## orthorhombic GeSi₃O₈ [Pmmm]
DFT-PBEsol results
bulk elastic modulus: 278 GPa

## trigonal HfTaN [P3m1]
DFT-PBEsol results
bulk elastic modulus: 243 GPa

## monoclinic B₄NP₂As [Pm]
GFN1-xTB (tight binding) results
bulk elastic modulus: 187 GPa

## ScZrSi2P2 [P4mm]
PET-MAD-S 1.6 (machine-learned potential) results
bulk elastic modulus: 106 GPa

## monoclinic MgZnSe₂ [Cm]
HISS results
bulk elastic modulus: 59 GPa

## tetragonal Ga₄As₂BiP [I4̄]
PET-OMAD-S (machine-learned potential) results
bulk elastic modulus: 59 GPa

## tetragonal Hf₂PdCu [P4/mmm]
DFT-PBEsol results
bulk elastic modulus: 154 GPa

## rhombohedral NaAsSe₂ [R3̄m]
DFT-PBEsol results
bulk elastic modulus: 45 GPa

## tetragonal Rb₂Sc₂F₄Br₃Cl [I4mm]
DFT-HSE06 results
bulk elastic modulus: 41 GPa

## monoclinic YHTe₂ [P2₁/m]
PET-OMAD-S+D3(BJ) (machine-learned potential) results
bulk elastic modulus: 28 GPa

## cubic NbWCr₂ [Fm3̄m]
DFT-PBEsol results
bulk elastic modulus: 263 GPa

## cubic Zr₂VMo [Fm3̄m]
MACE-MPA-0 (machine-learned potential) results
remark: not the ground state
bulk elastic modulus: 125 GPa